Crystal & Method & Remark & Result \\
\hline
interface between Ni₂Si and SiGe(110) & r²SCAN with HSE06 band edges & - & n-type SBH 0.46 eV; p-type SBH 0.58 eV \\
β-Al₀.₅In₀.₂₅Ga₁.₂₅O₃/β-AlGaO₃ heterojunction on a (010) β-Al₀.₅In₀.₂₅Ga₁.₂₅O₃ substrate & a dielectric-dependent hybrid+SOC & this method failed a lab check: barrier for holes & hole barrier from β-Al₀.₅In₀.₂₅Ga₁.₂₅O₃ into β-AlGaO₃ 0.090 eV \\
Pnma SrHfO₃(001)/F4̄3m InSb(110) & r²SCAN+rVV10 with HSE06 band edges & - & hole barrier from SrHfO₃ into InSb -3.47 eV; electron barrier from InSb into SrHfO₃ 2.18 eV \\
WSi deposited on HfO₂ & r²SCAN & a learned potential made the glass; this method failed a lab check: effective work function on HfO₂ & eWF 4.002 eV \\
Pm3̄m PbTiO₃(100)/P6₃/mmc GaSe(0001) & r²SCAN+rVV10 with HSE06 band edges & - & hole barrier from PbTiO₃ into GaSe -0.98 eV; electron barrier from GaSe into PbTiO₃ -0.07 eV \\
HgₓCd₁₋ₓS (x = 0.0625)/InP heterojunction on a (110) InP substrate & HSE06+SOC & this method failed a lab check: barrier for electrons & electron barrier from Hg₀.₀₆₂₅Cd₀.₉₃₇₅S into InP 0.249 eV \\
amorphous Sc0.6Ta0.4O1.9 on 4H-SiC & r²SCAN with hybrid band edges & a learned potential made the glass; this method failed a lab check: barrier for electrons & conduction-edge offset (Sc₀.₆Ta₀.₄O₁.₉ relative to 4H-SiC) 0.576 eV \\
TiNi3 on AlN(000-1) & r²SCAN with HSE06 band edges & this method failed its lab check & n-type SBH 2.15 eV; p-type SBH 3.46 eV \\
P2/c InTaO₄(110) on a F4̄3m InAs(110) substrate & r²SCAN+rVV10 & - & W_sep 0.63 J m⁻²; minimum interfacial distance 2.06 Å; dipole potential step across the interface 0.19 eV \\
In0.1875Al0.8125P/AlAs0.75P0.25 on GaAs(001) & HSE06+SOC & - & electron barrier from In₀.₁₈₇₅Al₀.₈₁₂₅P into AlAs₀.₇₅P₀.₂₅ 0.127 eV; hole barrier from In₀.₁₈₇₅Al₀.₈₁₂₅P into AlAs₀.₇₅P₀.₂₅ -0.225 eV; calculated bandgap of In₀.₁₈₇₅Al₀.₈₁₂₅P 2.039 eV; calculated bandgap of AlAs₀.₇₅P₀.₂₅ 1.941 eV \\
interface between Tb and InAs(001) & r²SCAN with HSE06 band edges & this method failed a lab check: a barrier's change between two contacts on one III–V crystal; this method failed a lab check: a barrier's change between two nitrides or other such compounds on Si or Ge; 4f levels left out & n-type SBH -0.69 eV; p-type SBH 0.94 eV \\
interface between Gd₃Si₅ and Si(001), with Hf segregation & r²SCAN with HSE06 band edges & this method failed its lab check; 4f levels left out & n-type SBH 0.26 eV; p-type SBH 0.86 eV \\